transition-state theory on HSE06-D3(BJ)//r2SCAN+rVV10 gives the reaction N-H* + MoO2Cl2 → N-MoO2Cl* + HCl at a full inhibitor layer of butyltrihydroxysilane (bound by Si(nBu)(OH)3 + NH2* → SiC4H11O3* + NH3; 3.4 per nm²) on non-crystalline Si₃N₄ with 4.3 surface NH₂ and 4.3 surface NH per square nanometer (1.16 nm² cell, gas at 10 Pa) (remark: not checked against measurements; an unconfirmed saddle; its edge-sharing tetrahedra may be unusually reactive; one patch of a glass that a learned potential made; other bonds change too; the separated products may be too high; the slab has a lower form; with estimated vibrations) a common logarithm of the net per-site reaction rate in s⁻¹ at 250 °C, competition from other reactions ignored of -16.1, a common logarithm of the net per-site reaction rate in s⁻¹ at 400 °C, competition from other reactions ignored of -12.7 and a common logarithm of the net per-site reaction rate in s⁻¹ at 550 °C, competition from other reactions ignored of -10.5.
r2SCAN meta-GGA gives an In atom (bonded to 5 O; to 6 O without the defect; 2.97 Å from the defect) at interstitial H (charge -1; as H on metal; nearest metals Ga at 1.5 Å, In at 3.0 Å, In at 3.0 Å, Ga at 3.1 Å and Ga at 3.2 Å) in amorphous In-Ga oxide (In:Ga = 1:2) (remark: such values missed their lab check, which had only other elements; a learned potential made the glass; usually not the lowest form at this charge) a ¹¹⁵In quadrupole coupling C_Q (eQV_zz/h) of -305 MHz and an asymmetry parameter of the nuclear quadrupole interaction of 0.47.
r2SCAN meta-GGA predicts that a Zn atom (bonded to 4 O; 2.54 Å from the defect) at interstitial H (charge +1; as a hydroxyl; nearest metals Zn at 2.2 Å, Zn at 2.4 Å, Zn at 2.5 Å, Ga at 2.7 Å and Zn at 2.9 Å) in amorphous Ga-Zn mixed oxide with a molar Ga-to-Zn ratio of 2:1 (remark: not checked against measurements; a learned potential made the glass; without the cell's charged background, about 0.2 eV higher per unit of positive charge; with the core hole its sign may differ) has an initial-state Zn 1s core-level shift (CLS) from the mean Zn binding energy in the defect-free film of 0.20 eV and a Zn 1s binding energy shift without final-state effects, relative to the same atom in the absence of the defect of 0.62 eV.
CCSD(T)//ωB97X-D3(BJ) predicts that the gas-phase dissociative electron attachment e⁻ + WO(NMe2) → W(NMe2)⁻ + O (remark: not checked against measurements) has an Eth (thermochemical, 0 K) of 6.87 eV.
B3LYP-D4/C-PCM predicts that the transition state in the aqueous cleavage of the Si-C bond of Si(OSiH3)3-CH3 (a cluster model of a low-k organosilicate) by acid hydrolysis with H3O⁺ (3 further explicit waters, etchant at 1 mol/L, direct path with no adduct; at this point: Si-O forms, Si-C breaks and 3 H transfers) has an internuclear distance of the scissile Si–C bond to the leaving group of 1.985 Å, a magnitude of the imaginary frequency ν‡ of 340 cm^-1, a d(Si–O) of the forming bond of 3.105 Å and a bond angle between the attacking and departing groups of 175 °.
TASK on r2SCAN geometries predicts that monoclinic β-Ga₂O₃ (C2/m) with 1.67% of the Ga atoms replaced by Hf (6.3×10²⁰ cm⁻³) (periodic array of neutral dopants, site beside 6 O, at the undoped r2SCAN lattice, no spin-orbit coupling) (remark: the same calculation in HSE06 missed its lab check) has a rigid-band blue shift of the absorption edge of the undoped host at the same electron density of 0.781 eV, an electron effective mass from the plasma frequency (undoped host, rigid bands, same n) of 0.406 m_e and an unscreened Drude plasma frequency of the pure host with equivalent rigid-band electron doping of 1.47 eV.
LAK on r2SCAN geometries predicts that a Zn atom (bonded to 4 O; 2.85 Å from the defect) at interstitial H (charge +1; as a hydroxyl; nearest metals Ga at 2.4 Å, Ga at 2.5 Å, Zn at 2.9 Å, Zn at 3.1 Å and Ga at 3.2 Å) in low-density a-InGaZnO₄ (ρ = 5.24 g/cm³) (remark: such values missed their lab check; a learned potential made the glass) has an electric quadrupole interaction constant C_Q(⁶⁷Zn) of 21.6 MHz.
ωB97X-D3(BJ) gives gaseous MoH(OSiH3)(MeCp)(CO)(NO) a permanent dipole moment of 4.45 D.